Calculated properties

Calculations on the aqueous cleavage of the Ge-H bond of Ge(GeH3)3-H (a cluster model of germanium) by F⁻ with NH4⁺ (microsolvated by 3 additional H2O, c(preassociated etchant) = 1 mol/L, direct path without an adduct) with ωB97M-V/C-PCM//B3LYP-D4 (remark: this method missed its lab check) yield a complexation free energy at 25 °C (reactant complex minus separated reactants) of 50.3 kJ mol⁻¹, a ΔG‡ vs. separated reactants (Ge–F formation, Ge–H cleavage, H transfer, 25 °C) of 158.8 kJ mol⁻¹ and a Gibbs free energy of the product complex relative to the separated reactants at 25 °C of 65.6 kJ mol⁻¹. Calculations on Si–Ge scission in SiGe by F⁻(aq) with NH4⁺(aq) (cluster model: Si(GeH3)2(OH)-GeH3) (extra explicit H2O: 3, etchant: 1 mol/L, preassociated, mechanism: associative) with ωB97M-V/C-PCM//B3LYP-D4 (remark: this method missed its lab check) yield a complexation free energy at 25 °C (reactant complex minus separated reactants) of 24.0 kJ mol⁻¹, a free-energy difference at 25 °C (first intermediate, an adduct, minus separated reactants) of 25.5 kJ mol⁻¹, a Gibbs energy of the Si–Ge cleavage transition state (TS2) at 25 °C measured from the reactants at infinite separation of 41.2 kJ mol⁻¹, a Gibbs free energy of the second intermediate (bond cleaved, new group on the central atom) relative to the separated reactants at 25 °C of 42.4 kJ mol⁻¹, a Gibbs free energy change at 25 °C from the isolated reactants to the third transition state (transfer of hydrogen) of 35.2 kJ mol⁻¹ and a Gibbs free energy of the product complex relative to the separated reactants at 25 °C of -47.4 kJ mol⁻¹. With r²SCAN-D4/SMD//B3LYP-D4, we obtain for the aqueous cleavage of the Si-Ge bond of SiH(GeH3)(OH)-GeH3 (a cluster model of SiGe) by water (helped by NH3) (3 further explicit waters, etchant at 1 mol/L, associative path) (remark: this method missed its lab check) a complexation free energy at 25 °C (reactant complex minus separated reactants) of 3.6 kJ mol⁻¹, a ΔG_TS1 referenced to the separate reactants (Si–O bond making and H transfer, T = 25 °C) of 38.7 kJ mol⁻¹, a free-energy difference at 25 °C (first intermediate, an adduct, minus separated reactants) of 32.5 kJ mol⁻¹, a Gibbs free energy of the second intermediate (bond cleaved, new group on the central atom) relative to the separated reactants at 25 °C of 6.5 kJ mol⁻¹, a Gibbs free energy change at 25 °C from the isolated reactants to the third transition state (transfer of hydrogen) of 9.8 kJ mol⁻¹ and a Gibbs free energy of the product complex relative to the separated reactants at 25 °C of -68.7 kJ mol⁻¹. Calculations on the aqueous cleavage of the Si-O bond of Si(OH)2-O in the ring Si(OH)2O(Si(OH)2O)2 (a cluster model of strained SiO2) by water (helped by H3PO4) (3 further explicit waters, etchant at 1 mol/L, associative path) with PBE0-D3(BJ)/SMD//B3LYP-D4 (remark: this method missed its lab check) yield a complexation free energy at 25 °C (reactant complex minus separated reactants) of -6.0 kJ mol⁻¹ and a Gibbs free energy of the product complex relative to the separated reactants at 25 °C of 12.7 kJ mol⁻¹. With LC-ωPBE-D3(BJ)/SMD//B3LYP-D4, we obtain for the breaking of the Al-N bond in a cluster model of AlN, AlCl2(H2O)-NHAl(OH)2(H2O), on reaction with HF2⁻ in the aqueous phase (3 extra explicit H2O, [etchant] = 1 M, incoming ligand coordinates to the metal first) (remark: this method missed its lab check; includes the metal's uptake of water; the metal may hold too few waters; forms with a further bridge, which can be much lower, were left out) a complexation free energy at 25 °C (reactant complex minus separated reactants) of -15.4 kJ mol⁻¹, a Gibbs free energy of the first transition state (Al-F bond formation) relative to the separated reactants at 25 °C of 8.4 kJ mol⁻¹, a Gibbs free energy of the first intermediate (bond intact, new non-water ligand on the metal) relative to the separated reactants at 25 °C of -31.2 kJ mol⁻¹, a TS2 free energy at 25 °C referenced to infinitely separated reactants (Al-F bond forming, 2 H transfers) of -5.3 kJ mol⁻¹, a Gibbs free energy change at 25 °C from the separated reactants to the second intermediate, with the bond intact and a new non-water ligand on the metal center of -55.2 kJ mol⁻¹ and a Gibbs free energy change from the isolated reactants to transition state 3 (aluminum–nitrogen bond scission) at 25 °C of -4.1 kJ mol⁻¹. With ωB97M-V/SMD//B3LYP-D4, we obtain for Si–N bond scission by aqueous HF/H3PO4 in the SiN_x model cluster Si(OH)F2-NHSiH3 (extra explicit H2O: 3, etchant: 1 mol/L, preassociated, mechanism: associative) (remark: this method missed its lab check) a complexation free energy at 25 °C (reactant complex minus separated reactants) of 26.3 kJ mol⁻¹, a Gibbs free energy of the first transition state (Si-F bond formation) relative to the separated reactants at 25 °C of 39.8 kJ mol⁻¹, a free-energy difference at 25 °C (first intermediate, an adduct, minus separated reactants) of 5.0 kJ mol⁻¹, a free energy of the hydrogen-transfer transition state TS2 with respect to the isolated reactants at 25 °C of 14.3 kJ mol⁻¹, a Gibbs free energy of the second intermediate (adduct) relative to the separated reactants at 25 °C of -20.6 kJ mol⁻¹ and a Gibbs free energy of the product complex relative to the separated reactants at 25 °C of -48.0 kJ mol⁻¹. Calculations on acid-mediated hydrolysis of the silicon–bromine bond by aqueous H3O⁺ on a halogen-etched silicon surface modeled as a Si(SiH3)3–Br cluster (1 M etchant, no further explicit water, direct path not via an adduct) with ωB97M-V/C-PCM//B3LYP-D4 (remark: this method missed its lab check; with so few waters the separated reactants lie too high, so the etchant seems too reactive) yield a complexation free energy at 25 °C (reactant complex minus separated reactants) of 37.6 kJ mol⁻¹, a Gibbs free energy of the transition state (Si–O formation, Si–Br cleavage and H transfer) relative to the separated reactants at 25 °C of 187.9 kJ mol⁻¹ and a Gibbs free energy of the product complex relative to the separated reactants at 25 °C of 49.0 kJ mol⁻¹. With LC-ωPBE-D3(BJ)/SMD//B3LYP-D4, we obtain for Si-N bond breaking by H2O (NH3-assisted, aqueous, Si3N4 cluster model Si(NH2)2F-N(SiH3)2) (explicit solvation by 3 further H2O, 1 mol dm⁻³ etchant, by an associative mechanism) (remark: this method missed its lab check) a complexation free energy at 25 °C (reactant complex minus separated reactants) of 29.6 kJ mol⁻¹, a Gibbs free energy of the first transition state (Si-O bond formation) relative to the separated reactants at 25 °C of 48.7 kJ mol⁻¹, a free-energy difference at 25 °C (first intermediate, an adduct, minus separated reactants) of 36.5 kJ mol⁻¹, a Gibbs free energy of the second intermediate (adduct) relative to the separated reactants at 25 °C of 26.1 kJ mol⁻¹, a Gibbs energy of the third reaction intermediate (adduct) minus the summed Gibbs energies of the individual reactants at 25 °C of -13.5 kJ mol⁻¹ and a ΔG(separated reactants → adduct Int4) at 25 °C of 31.6 kJ mol⁻¹. Calculations on cleavage of the Si–O bond in Si(CH3)F2-OSiH3, a molecular model of low-k organosilicate glass, by aqueous H3PO4 (explicit solvation by 3 further H2O, 1 mol dm⁻³ etchant, by an associative mechanism) with r²SCAN-D4/SMD//B3LYP-D4 (remark: this method missed its lab check) yield a complexation free energy at 25 °C (reactant complex minus separated reactants) of 29.7 kJ mol⁻¹, a Gibbs free energy of the first transition state (Si-O bond formation) relative to the separated reactants at 25 °C of 51.6 kJ mol⁻¹, a free-energy difference at 25 °C (first intermediate, an adduct, minus separated reactants) of 44.4 kJ mol⁻¹, a free energy of the hydrogen-transfer transition state TS2 with respect to the isolated reactants at 25 °C of 56.3 kJ mol⁻¹, a Gibbs free energy of the second intermediate (adduct) relative to the separated reactants at 25 °C of 57.5 kJ mol⁻¹ and a Gibbs free energy of the product complex relative to the separated reactants at 25 °C of 29.1 kJ mol⁻¹. Calculations on Sn-O bond breaking by H2O in the water-solvated SnF3-OSn(OH)3 cluster model of SnO2 (+3 explicit H2O, pure H2O, hydrolysis) with LC-ωPBE-D3(BJ)/SMD//B3LYP-D4 (remark: this method missed its lab check; includes the metal's uptake of water; the metal may hold too few waters; forms with a further bridge, which can be much lower, were left out) yield a complexation free energy at 25 °C (reactant complex minus separated reactants) of -169.8 kJ mol⁻¹, a Gibbs free energy of activation for Sn–O bond cleavage at 25 °C relative to the separated reactants of -101.5 kJ mol⁻¹ and a Gibbs free energy of the product complex relative to the separated reactants at 25 °C of -139.9 kJ mol⁻¹. With PBE0-D3(BJ)/SMD//B3LYP-D4, we obtain for the hydrolytic cleavage of the Si-O bond in aqueous Si(CH3)(OH)2-OSiH3 (a cluster representing a low-k OSG dielectric) (no added explicit waters, c(etchant) = 1 mol dm⁻³, via an associative pathway) (remark: this method missed its lab check) a complexation free energy at 25 °C (reactant complex minus separated reactants) of 5.1 kJ mol⁻¹, a Gibbs free energy of the first transition state (Si-O bond formation) relative to the separated reactants at 25 °C of 123.7 kJ mol⁻¹, a Gibbs free energy of the intermediate (adduct) relative to the separated reactants at 25 °C of 117.7 kJ mol⁻¹, a G(TS2) − G(separated reactants) for Si–O bond breaking with H transfer at 25 °C of 148.3 kJ mol⁻¹ and a Gibbs free energy of the product complex relative to the separated reactants at 25 °C of 26.3 kJ mol⁻¹. With LC-ωPBE-D3(BJ)/SMD//B3LYP-D4, we obtain for the oxidation of the Si–Si bond in the silicon cluster model Si(OH)3-Si(SiH3)3 by HO2⁻ in aqueous solution (1 M etchant, +3 explicit H2O, multi-step oxidation) (remark: this method missed its lab check) a complexation free energy at 25 °C (reactant complex minus separated reactants) of -21.6 kJ mol⁻¹, a ΔG_TS1 referenced to the separate reactants (Si–O bond making and H transfer, T = 25 °C) of 25.3 kJ mol⁻¹, a Gibbs free energy of the intermediate (adduct) relative to the separated reactants at 25 °C of 7.5 kJ mol⁻¹, a relative Gibbs energy of TS2 at 25 °C (forming Si-O, breaking Si-Si and O-O, transferring H, separated reactants = 0) of 37.7 kJ mol⁻¹ and a Gibbs free energy of the product complex relative to the separated reactants at 25 °C of -510.6 kJ mol⁻¹. Calculations on the breaking of the Si-O bond in a cluster model of SiO2, Si(OH)F2-OSiH3, on reaction with OH⁻ in the aqueous phase (explicit solvation by 2 further H2O, 1 mol dm⁻³ etchant, by an associative mechanism) with ωB97M-V/SMD//B3LYP-D4 (remark: this method missed its lab check) yield a complexation free energy at 25 °C (reactant complex minus separated reactants) of -47.6 kJ mol⁻¹, a ΔG(separated reactants → TS1) for Si-O formation with 2 H transfers at 25 °C of 4.4 kJ mol⁻¹, a Gibbs free energy of the intermediate (adduct) relative to the separated reactants at 25 °C of -69.2 kJ mol⁻¹, a Gibbs energy of the Si–O cleavage transition state (TS2) at 25 °C measured from the reactants at infinite separation of -14.9 kJ mol⁻¹ and a Gibbs free energy of the product complex relative to the separated reactants at 25 °C of -58.4 kJ mol⁻¹. Calculations on the aqueous cleavage of the Si-C bond of Si(OH)2F-CH2SiH3 (a cluster model of SiC or SiCO) by F⁻ with NH4⁺ (extra explicit H2O: 3, etchant: 1 mol/L, preassociated, mechanism: associative) with ωB97M-V/SMD//B3LYP-D4 (remark: this method missed its lab check) yield a complexation free energy at 25 °C (reactant complex minus separated reactants) of 8.8 kJ mol⁻¹, a Gibbs free energy of the first transition state (Si-F bond formation) relative to the separated reactants at 25 °C of 24.6 kJ mol⁻¹, a Gibbs free energy of the intermediate (adduct) relative to the separated reactants at 25 °C of 13.9 kJ mol⁻¹, a ΔG(isolated reactants → transition state 2) for Si–C cleavage accompanied by H transfer at 25 °C of 148.6 kJ mol⁻¹ and a Gibbs free energy of the product complex relative to the separated reactants at 25 °C of -78.9 kJ mol⁻¹. Calculations on HCl-mediated Al–O bond scission in the Al2O3 model cluster AlF2(H2O)-OAl(OH)2(H2O) in water (3 extra explicit H2O, [preassociated etchant] = 1 M, via initial coordination of the entering group to the metal) with ωB97M-V/SMD//B3LYP-D4 (remark: this method missed its lab check; includes the metal's uptake of water; the metal may hold too few waters; forms with a further bridge, which can be much lower, were left out) yield a complexation free energy at 25 °C (reactant complex minus separated reactants) of -58.8 kJ mol⁻¹, a Gibbs free energy of the first transition state (Al-Cl bond formation) relative to the separated reactants at 25 °C of -33.2 kJ mol⁻¹, a G_rel of the intermediate after coordination of a new non-water ligand to the metal and before bond cleavage (25 °C, reference: separated reactants) of -46.0 kJ mol⁻¹ and a Gibbs free energy of the product complex relative to the separated reactants at 25 °C of -32.2 kJ mol⁻¹. With PBE0-D3(BJ)/SMD//B3LYP-D4, we obtain for the aqueous oxidation of the Si-Si bond of Si(OH)-Si at a corner of a ten-atom cage cut from silicon and capped with H, as on a (111) face (a cluster model of silicon) by H2O2 with F⁻ (3 further explicit waters, etchant at 1 mol/L, its parts already together, multistep oxidation) (remark: this method missed its lab check) a complexation free energy at 25 °C (reactant complex minus separated reactants) of 4.1 kJ mol⁻¹, a Gibbs free energy of the intermediate (adduct) relative to the separated reactants at 25 °C of 57.2 kJ mol⁻¹, a relative Gibbs energy of TS2 at 25 °C (forming Si-O, breaking Si-Si and O-O, transferring H, separated reactants = 0) of 63.1 kJ mol⁻¹ and a Gibbs free energy of the product complex relative to the separated reactants at 25 °C of -465.5 kJ mol⁻¹. Calculations on the aqueous cleavage of the Si-O bond of Si(OSiH3)(OH)2-OSiH3 (a cluster model of SiO2) by H3PO4 (6 further explicit waters, etchant at 1 mol/L, associative path) with r²SCAN-D4/SMD//B3LYP-D4 (remark: this method missed its lab check) yield a complexation free energy at 25 °C (reactant complex minus separated reactants) of 16.4 kJ mol⁻¹, a Gibbs free energy of the first transition state (Si-O bond formation) relative to the separated reactants at 25 °C of 62.5 kJ mol⁻¹, a free-energy difference at 25 °C (first intermediate, an adduct, minus separated reactants) of 51.9 kJ mol⁻¹, a free energy of the hydrogen-transfer transition state TS2 with respect to the isolated reactants at 25 °C of 66.3 kJ mol⁻¹, a Gibbs free energy of the second intermediate (adduct) relative to the separated reactants at 25 °C of 61.5 kJ mol⁻¹ and a Gibbs free energy change from the isolated reactants to transition state 3 (silicon–oxygen bond scission) at 25 °C of 65.8 kJ mol⁻¹. Calculations on HF-mediated Ge–O bond scission in the SiGe model cluster Ge(SiH3)3-OH in water (1 M etchant, +3 explicit H2O, direct reaction, no adduct formed) with PBE0-D3(BJ)/SMD//B3LYP-D4 (remark: this method missed its lab check) yield a complexation free energy at 25 °C (reactant complex minus separated reactants) of 13.1 kJ mol⁻¹, a Gibbs energy at 25 °C of the activated complex (formation of Ge–F, rupture of Ge–O, 4 hydrogen transfers) taking the separated reactants as zero of 68.5 kJ mol⁻¹ and a Gibbs free energy of the product complex relative to the separated reactants at 25 °C of 10.7 kJ mol⁻¹. With PBE0-D3(BJ)/SMD//B3LYP-D4, we obtain for Si-N bond breaking by H3PO4(aq) plus H3O⁺(aq) in SiCN modeled as a Si(CH3)(OH)2-NHSiH3 cluster (extra explicit H2O: 3, etchant: 1 mol/L, preassociated, mechanism: associative) (remark: this method missed its lab check) a complexation free energy at 25 °C (reactant complex minus separated reactants) of -1.9 kJ mol⁻¹, a Gibbs free energy of the first transition state (Si-O bond formation) relative to the separated reactants at 25 °C of 38.2 kJ mol⁻¹, a Gibbs free energy of the intermediate (adduct) relative to the separated reactants at 25 °C of 9.0 kJ mol⁻¹ and a Gibbs free energy of the product complex relative to the separated reactants at 25 °C of -55.5 kJ mol⁻¹. Calculations on the aqueous cleavage of the Si-O bond of Si(OSiH3)F2-OSiH3 (a cluster model of SiO2) by acid hydrolysis with H3O⁺ (no further explicit waters, etchant at 1 mol/L, associative path) with DLPNO-CCSD(T)/CBS//B3LYP-D4 plus ωB97M-V/SMD solvation (remark: this method missed its lab check; a structure keeps a stray imaginary mode; with so few waters the separated reactants lie too high, so the etchant seems too reactive) yield a complexation free energy at 25 °C (reactant complex minus separated reactants) of 33.2 kJ mol⁻¹. With LC-ωPBE-D3(BJ)/SMD//B3LYP-D4, we obtain for the Ge-Ge bond of the germanium cluster model GeH(GeH3)2-GeH3 undergoing oxidation by H2O2 plus F⁻ in aqueous solution (one-step oxidation mechanism, with 3 additional explicit waters, etchant as a preformed complex at 1 M) (remark: this method missed its lab check) a complexation free energy at 25 °C (reactant complex minus separated reactants) of 15.5 kJ mol⁻¹, a Gibbs free energy of activation from the separated reactants, 2 × Ge–O formed, Ge–Ge and O–O broken, H transferred, T = 25 °C of 189.7 kJ mol⁻¹ and a Gibbs free energy of the product complex relative to the separated reactants at 25 °C of -310.5 kJ mol⁻¹. With ωB97M-V/SMD//B3LYP-D4, we obtain for Si–O bond scission in Si(CH3)2(OH)–OSi(OH)3 (low-k SiCOH cluster model) by HF together with H3O⁺ in water (microsolvated by 3 additional H2O, c(preassociated etchant) = 1 mol/L, direct path without an adduct) (remark: this method missed its lab check) a complexation free energy at 25 °C (reactant complex minus separated reactants) of 13.2 kJ mol⁻¹ and a Gibbs free energy of the product complex relative to the separated reactants at 25 °C of 2.6 kJ mol⁻¹. Calculations on Si–Si bond oxidation by H2O2 in the presence of HCl in water (SiH(SiH3)(OH)-SiH3 cluster model of Si) (1 mol dm⁻³ preassociated etchant, 3 further water molecules treated explicitly, oxidation in more than one elementary step) with r²SCAN-D4/SMD//B3LYP-D4 (remark: this method missed its lab check) yield a complexation free energy at 25 °C (reactant complex minus separated reactants) of 11.5 kJ mol⁻¹, a ΔG(separated reactants → TS1) for Si-O formation with 2 H transfers at 25 °C of 48.5 kJ mol⁻¹, a Gibbs free energy of the intermediate (adduct) relative to the separated reactants at 25 °C of 41.2 kJ mol⁻¹, a Gibbs energy of the second transition state relative to the separated reactants (2 Si-O bonds form, Si-Si breaks, O-O breaks and H transfer, 25 °C) of 74.3 kJ/mol and a Gibbs free energy of the product complex relative to the separated reactants at 25 °C of -511.6 kJ mol⁻¹. Calculations on the aqueous cleavage of the Si-C bond of Si(OH)2-CH2 in the ring Si(OH)2CH2(SiH2CH2) (a cluster model of SiC or SiCO) by acid hydrolysis with H3O⁺ (1 M etchant, +3 explicit H2O, direct reaction, no adduct formed) with LC-ωPBE-D3(BJ)/SMD//B3LYP-D4 (remark: this method missed its lab check; probably too high, as the hydronium must stay beside the bond) yield a complexation free energy at 25 °C (reactant complex minus separated reactants) of 36.5 kJ mol⁻¹, a Gibbs energy of the transition state relative to the separated reactants (Si-O forming, Si-C breaking and H transfer, 25 °C) of 117.2 kJ mol⁻¹ and a Gibbs free energy of the product complex relative to the separated reactants at 25 °C of -127.8 kJ mol⁻¹.